DFT results

Q: What does optB88-vdW//rev-vdW-DF2 give for the reaction Rh(CH3CH(CH2)CH3)Cl2* → Rh(CH3C(CH2)CH3)Cl2* + H* on Al/Rh-terminated RhAl(110) (remark: the same calculation in rev-vdW-DF2 missed its lab check; the saddle is mainly another motion than the bond's breaking; further bonds break past the saddle)?
A: The intrinsic activation energy of the surface step, from the adsorbed reactant is 0.29 eV.

Q: What does RPBE//rev-vdW-DF2 give for the dissociation of adsorbed CHCHCCHCH into adsorbed CHCHC and C2H2 on the Si-terminated NiSi2(111) surface?
A: The intrinsic activation energy of the surface step, from the adsorbed reactant is 1.78 eV.